Simulation summary

Calculations on the reaction Pt(acac)* + O* → Pt(CH$_3$C(O)CHC(CH$_2$)O)* + OH* on Pt(111) (acac: acetylacetonate) with optB88-vdW//rev-vdW-DF2 (remark: this method puts whole depositions too far uphill) yield an energy of reaction with all species adsorbed separately of -0.14 eV.
With r²SCAN+rVV10, we obtain for the etch step CCl4(g) → CCl3 (near the surface, with no covalent bond to it) + Cl (on 1 Si), with the surface's N-Si and N-Si parted (CCl4 breaking its C-Cl bond) on bare β-Si3N4(10-10) (1.32 nm² cell) (remark: a lower product lies off this path) a calculated energy gap E$_g$ of the thin slab with its surface states after reaction, before product desorption of 0.24 eV.
Calculations on La on Bi's site in rhombohedral Bi2Se3 in R-3m (in the growth that favours it most, with chemical potentials relative to the elements of -4.78 eV for La and 0 eV for Bi) with r²SCAN+rVV10 with HSE06 band edges (remark: not checked against measurements) yield a defect formation energy at the valence band maximum (q = 0) of 0.52 eV and a midgap formation energy of 0.52 eV.
With PBEsol, we obtain for Ir at the Σ3 (111)[1-10] symmetric tilt grain boundary in bcc Mo (one solute atom per 0.69 nm²) (remark: only its sign in r2SCAN was checked against measurements) a Rice-Wang change in work of separation per solute atom, solute at its most stable site on either fracture surface (negative if embrittling) of 0.54 eV.
With HSE06, we obtain for Y on Hf's site next to interstitial H in HfSiO4 in I41/amd (charge +1, spin 1/2, about C1 symmetry, nucleus: Y with 8 O at 2.14 to 2.63 Å and 1 H at 2.62 Å, part of the defect, 2.63 Å from the atom with the most spin) (remark: the isotropic part lacks core polarization) an isotropic hyperfine constant a of yttrium-89 of 3.74 MHz and an A$_{dip}$(⁸⁹Y) (A∥ = A$_{iso}$ + 2A_dip) of -1.00 MHz.
With optB88-vdW//rev-vdW-DF2, we obtain for the reaction HCOOH* → HCO* + OH* on Ir(211) precovered with 1.6 (Cp) per nm² (1.82 nm² cell) (remark: the same calculation in rev-vdW-DF2 missed its lab check on clean surfaces' barriers; the clean surface's cell may differ in width) a transition-state destabilization relative to the clean surface, both energies referenced to the gas (positive = less stable) of -0.02 eV.
With PBEsol ΔSCF on r²SCAN+rVV10 geometries, we obtain for a C atom (bonded to 3 H and Si; one of 3 alike) of intact adsorbed SiMe3(NMe2) on amorphous Ta2O5 with 4.7 OH per nm² (coverage 0.79 per nm²) (remark: its lab check passed, but had no case like this; one small patch, and a learned potential made the glass; the surface is metastable, as it has a lower form; at best metastable, as a reacted form is lower) a binding energy E$_b$ of the carbon 1s level with respect to the vacuum level of the surface without adsorbates (calibrated to one measured line) of 288.74 eV.
With PBE0-D3(BJ)/SMD//B3LYP-D4, we obtain for hydrolytic Si–N scission mediated by aqueous H$_3$PO$_4$ in a Si(NH$_2$)$_3$-NHSiH$_3$ cluster representing silicon nitride (3 additional explicit H₂O, etchant at 1 mol L⁻¹, associative reaction path) (remark: this method missed its lab check) a Gibbs free energy of the reactant complex relative to the separated reactants at 25 °C of -24.7 kJ/mol, a ΔG of the first intermediate (adduct) vs. separated reactants at 25 °C of -26.9 kJ/mol, a G$_{rel}$ of the 2nd TS (2 H transfers, T = 25 °C, zero at isolated reactants) of -22.1 kJ/mol, a G(INT2, adduct) − G(separated reactants) at 25 °C of -71.2 kJ/mol and a ΔG(separated reactants → adduct IM3) at 25 °C of -47.8 kJ/mol.
Calculations on the aqueous cleavage of the Ti-N bond of TiF3-NH2 (a cluster model of the oxidised surface of a nitride of Ti) by acid hydrolysis with H3O⁺ (3 further explicit waters, etchant at 1 mol/L, hydrolysis) with DLPNO-CCSD(T)/CBS//B3LYP-D4 plus ωB97M-V/SMD solvation (remark: this method missed its lab check; the change with temperature is unreliable; the metal has fewer neighbors than in many solids, so may react far more easily than its film; the metal may hold too few waters; ωB97M-V's barriers on metals are below measured ones) yield a log10 of the Eyring rate constant per bond (s⁻¹) at 80 °C and 1 M etchant of 3.5 and a log10 of the Eyring rate constant per bond (s⁻¹) at 160 °C and 1 M etchant of 5.4.
Calculations on a Ga atom (bonded to 5 O; 3.94 Å from the defect) at an O vacancy holding one H (charge -1; as H on metal; the missing O was bonded to 1 In and 2 Ga; nearest metals Ga at 1.3 Å, Ga at 2.0 Å, In at 2.2 Å, Ga at 3.5 Å and Ga at 3.6 Å) in amorphous In-Ga oxide (In:Ga = 1:5) with HSE06 on r²SCAN geometries (remark: such values missed their lab check; a learned potential made the glass; metals trap two of the electrons, and in HSE06 such forms are almost never as stable as charge +1) yield a nuclear quadrupole coupling constant C_Q of ⁷¹Ga of 22.0 MHz.
With r²SCAN on r²SCAN+rVV10 geometries, we obtain for a surface O atom (bonded to Hf, and to Hf of the adsorbate; accepting an H bond from O; 0.1 Å above the adsorbate-free surface's top heavy atom) beside the adsorbed product of the step O-Hf(OtBu)3* + H2O → O-Hf(OH)(OtBu)2* + tBuOH (earlier: Hf(OtBu)4 binds at O-H and loses OtBu as tBuOH) on hydroxyl-covered monoclinic HfO$_2$(-111) with OH densities of 2.3 nm⁻² (terminal) and 2.3 nm⁻² (bridging) (at a coverage of 0.76/nm²) (remark: the product may have lower forms) a net Bader charge of the oxygen atom in the ground state of -1.24 e and a net Bader charge of the core-ionized oxygen atom, core-hole charge included of -0.74 e.
Calculations on a complex of substitutional N and substitutional S in Si (total magnetic moment 0 μB for q = +1 and 1 μB for q = 0) with DD-r²SCAN (remark: depends on the cell's size; such barriers missed their lab check, and real ones can be far lower) yield a Marcus-theory energy barrier to electron capture, initial charge +1 of 0.19 eV.
Calculations on beryllium-doped silicon (Fd-3m) with a substitutional dopant concentration of 7.7×10²⁰ cm⁻³ (1.56 at.%) (regularly spaced neutral dopants, constrained to the pristine r2SCAN cell, no SO coupling) with HSE06 on r²SCAN geometries (remark: not checked against measurements) yield an ε$_v$ − ε$_F$ of 0.355 eV and a CBM position above E$_F$ of 1.331 eV.
Calculations on an O-on-F substitution in α-CaF$_2$ (total magnetic moment 1 μB for q = 0 and 0 μB for q = -1) with DD-r²SCAN (remark: such values missed their lab check) yield a ħΩ (charge 0, 0/-1 configuration coordinate) of 36 meV, a ΔE$_{rel}$ at q = -1, initial geometry q = 0 of 2.08 eV, a Huang–Rhys factor for lattice relaxation after the charge-state change 0 → -1, evaluated in charge state -1 of 48, a ħΩ (charge -1, 0/-1 configuration coordinate) of 39 meV and a PL band width W(0 K) for electron capture by the 0 state of 0.70 eV.
With r²SCAN on r²SCAN+rVV10 geometries, we obtain for a surface Ge atom (bonded to 2 Ge, and to C of the adsorbate; level with the adsorbate-free surface's top heavy atom) beside reacted CH2 (inserted into a surface Ge-Ge bond) on clean (100) surface of germanium with p(2×2) ordering of buckled dimers (at a coverage of 0.78/nm²) (remark: other products may be lower) a net Bader charge of the germanium atom in the ground state of 0.35 e and a net Bader charge of the core-ionized germanium atom, core-hole charge included of 0.17 e.
Calculations on one H2O molecule in non-crystalline ZnSnO$_3$ (at one cell's bottleneck, in a ring of 3 Sn, 2 Zn and 5 O atoms, centred 1.67 Å from the nearest atom of the undisturbed glass, closest contact H to O 1.27 Å) with PBE0-D3(BJ) on r²SCAN+rVV10 geometries (remark: not checked against measurements; a learned potential made the glass; bonds of the glass change; for the intact gas, which may also react with the glass) yield an E$_a$ for permeation (highest transition state on the easiest route through the glass vs. the free gas) of 2.61 eV.
With r²SCAN+rVV10, we obtain for ruthenocene (RuCp2) on the adsorbate-free Ti(0001) surface (adsorbed without dissociation, 0.84/nm²) (remark: partly dissociated, with a bond stretched by over 18%; may include a change of the slab's magnetic state; the slab's magnetism is unchecked; the slab's magnetism is probably much exaggerated) an adsorption-induced work function change of -0.72 eV and an absolute net spin population of the adsorbate from Hirshfeld analysis of 0.32 μB.
With r2SCAN, we obtain for a Mn-on-Os substitution in OsAl in Pm-3m (chemical potentials bounded by the elemental phases or spontaneous vacancy formation, competing compounds not considered) (remark: not checked against measurements) a defect formation energy of dissolved Mn, Os-rich chemical potentials, bulk Mn reference of -0.23 eV and a defect formation energy of dissolved Mn, Al-rich chemical potentials, bulk Mn reference of -1.11 eV.
With HISS, we obtain for a vacancy of O next to a vacancy of Zr in HfZrO4 in Pc (on the O site with 1 Hf + 2 Zr neighbours at a mean 2.11 Å, net spin 0 μB at charge 0 and 1 μB at charge -1) (remark: one charge is never the lowest (negative U); such values missed their lab check) a vertical transition energy for radiative electron capture, initial charge state 0 of 0.09 eV.
Calculations on an Ag-on-Mg substitution in MgAl$_2$O$_4$ spinel in Fd-3m with r2SCAN (remark: this charge state isn't settled) yield a Bader charge on Ag for defect charge state q = +1 of 1.12 e.
With PBEsol, we obtain for the band of the O-H stretch of weakly hydrogen-bonded OH bonded to Si (2 modes per cell) at the reacting site before the step O-SiMe3* + [AlMe2(OiPr)]2 → O-Al2Me3(OiPr)2* + SiMe4 (earlier: SiMe3(NMe2) binds at O-H and loses NMe2 as HNMe2) on SiO$_2$(101) (α-cristobalite, 4.9 single silanols/nm²) (simulation cell of 1.6 nm²) a mean internuclear distance r of the bonds taking part in the stretch of 0.979 Å.
Calculations on HI adsorbed on Ru(0001) precovered with 1.9 (EtCp) per nm² (1.59 nm² cell) with optB88-vdW//rev-vdW-DF2 (remark: the same calculation in rev-vdW-DF2 missed its lab check on clean surfaces) yield an adsorption energy, with more negative values meaning stronger binding of -0.68 eV.
With transition-state theory on r²SCAN+rVV10, we obtain for the reaction Si-N + HBr → Si-Br + H-N of one molecule with one Si-N bond in a-SiOCN containing 11 at.% H (Si$_{40}$O$_{40}$N$_{18}$C$_{10}$H$_{14}$ cell) (one 1.75 Å Si–N bond selected for low transition-state and low product energies, attacked Si with 2 O and 2 N neighbours, leaving N with 3 Si neighbours at 125° and 126° to the bond) (remark: not checked against measurements; the glass is a bond-switching model; may be several orders of magnitude too high; the highest of 2 saddles; rough, as the saddle's unstable mode wasn't resolved; no tunnelling or back reaction) a log10 of the first-order rate constant in s⁻¹ at 25 °C for a molecule adjacent to the bond of -5.0 and a log₁₀ of the pseudo-first-order rate constant per bond in s⁻¹, in equilibrium with gas at 1 bar and 25 °C of -5.0.
With PBEsol, we obtain for a single Pt adatom on the Cu(110) surface (remark: the same calculation in r2SCAN+rVV10 missed its lab check on barriers) a lowest hopping diffusion barrier of 0.515 eV, an E$_a$ for hopping along the second-fastest diffusion direction of 2.134 eV and an exchange diffusion barrier with a surface atom of 0.323 eV.
With rev-vdW-DF2, we obtain for the reaction Cu(hfac)(cod)* → Cu(CF3C(O)CC(CF3)O)(cod)* + H* on Al-terminated θ-CuAl2(001) precovered with 21.9 Cu per nm² (1.83 nm² cell, cod: 1,5-cyclooctadiene, hfac: hexafluoroacetylacetonate) (remark: this method missed its lab check on clean surfaces' barriers; the barrier may be far too high, as the path may not begin at the reactant's lowest pose; counts from the reactant's rearranged layer; the top may be too high, as its layer is in a higher form than the reactant's; the layer is metastable) a transition-state energy referenced to the vapor-phase reactant of -0.68 eV.
With RPBE//r²SCAN+rVV10, we obtain for the ligand transfer F* + Al(CH3)3 → CH3* + AlF(CH3)2, which hands CH3 to a top Zr atom (originally bonded to 6 F) on β-ZrF4(100) (1.54 nm² cell) (remark: not checked against measurements) an energy of the deepest minimum found relative to the separated reactants of -0.29 eV and a ΔE from the most strongly bound state found to the isolated products of 0.74 eV.
With r²SCAN-D4/SMD//B3LYP-D4, we obtain for aqueous Sc-O scission with OH⁻ as the etching species (ScCl$_2$(H$_2$O)-OSc(OH)$_2$(H$_2$O) cluster for Sc$_2$O$_3$) (3 extra explicit H2O, [etchant] = 1 M, hydrolysis pathway) (remark: this method missed its lab check; the change with temperature is unreliable; the metal has fewer neighbors than in many solids, so may react far more easily than its film; the metal may hold too few waters; ωB97M-V's barriers on metals are below measured ones; forms with a further bridge, which can be much lower, were left out) a log10 of the Eyring rate constant per bond (s⁻¹) at 80 °C and 1 M etchant of 6.2.
With B3LYP-D4/C-PCM, we obtain for the first transition state in the aqueous cleavage of the Si-O bond of SiF-O at a bridgehead of the cage Si(OSiH2O)3SiH (a cluster model of SiO2) by HF (3 further explicit waters, etchant at 1 mol/L, associative path; at this point: Si-F forms and H transfer) a silicon–oxygen separation along the bond to the leaving group of 1.627 Å, a magnitude of the unstable-mode frequency of 235 cm⁻¹, a forming Si–F bond distance of 2.268 Å and an angle θ between the incipient bond and the bond to the leaving group (LG) of 80 degrees.
With ωB97M-V//ωB97X-D3(BJ), we obtain for the gas-phase ligand exchange Pt(CH3)2(cod) + AlI3 → Pt(CH3)(cod)I + Al(CH3)I2 (cod: 1,5-cyclooctadiene) (remark: not checked against measurements; the saddle lies below the separated products; part of the path wasn't followed, so the barrier may be higher) an activation enthalpy ΔH‡ at 298 K relative to separated reactants (singlet pathway) of -73.1 kJ/mol.
Calculations on a Si atom (bonded to 3 O at 1.64 Å and 1 Si at 2.50 Å; 1.3 Å from the defect's centre; 1.9 Å into the amorphous SiO2 from the interface) at an O vacancy (charge 0; 2.9 Å into the amorphous SiO2 from the interface) in a stack of bilayer of a-Al$_2$O$_3$ on top of a-SiO$_2$ with HSE06 ΔSCF (remark: atoms' shifts narrowly missed their lab check; one small model of the interface; the frozen core made Si's shifts 12% too large in test molecules) yield a Si 2p core-electron binding energy shift (ΔCEBE), zeroed at the interior average of the amorphous SiO$_2$ film without the defect of -1.06 eV.
Calculations on ZnEt2 adsorbed on bare 4H-SiC(11-20) (coverage 0.93 per nm², reacted: split into ZnC2H5 (on C and Si) and C2H5 (on Si), 1 Zn-C bond opened) with rev-vdW-DF2//r²SCAN+rVV10 (remark: the same calculation in r2SCAN+rVV10 missed its lab check; other products may be lower) yield a reaction energy for chemisorption from the gas, with reaction at the surface (negative = exothermic) of -3.08 eV.
Calculations on interstitial Co in amorphous Zn$_2$SiO$_4$ (Fermi level at the middle of the band gap) with r²SCAN+rVV10 on r²SCAN geometries (remark: not checked against measurements; a learned potential made the glass) yield a thermodynamically stable charge state of 2 e.